Simulation summary

Within HSE, a (010) film of AuAg4Sn (about 9 Å thick (on the ordered crystal's own axes)) is found to have a work function of 4.26 eV.

GeLa3Pd3 (010) (Imm2) (thickness t = 10.8 Å) was studied in SOGGA, where its work function equals 3.20 eV.

Within r²SCAN+rVV10+SOC, a neutral niobium vacancy (6-fold site) in a sheet of CNb2SSe (35-atom supercell) (remark: doubtful) is found to have a work function of 5.38 eV.

A slab model of the (0001) surface of Rh2Sc3 (approx. thickness 11 Å, Hf instead of the outermost Sc) was studied in GGA-PBEsol, where its work function equals 2.99 eV.

Within HSE, the (110) surface of MgInBi (F-43m) (12.4 Å film) (remark: doubtful) is found to have a work function of 3.83 eV.

HfInNb (110) (I4mm) (thickness t = 17.5 Å) was studied in GGA-PBEsol, where its work function equals 4.50 eV.

Within GGA-PBEsol, AgCa2N (001) (Cmcm) (thickness t = 7.3 Å) (remark: doubtful) is found to have a work function of 2.72 eV.

The (100) surface of Ti2PtSi2 (P4/mbm) (15.4 Å film) was studied in GGA-PBEsol, where its work function equals 3.98 eV.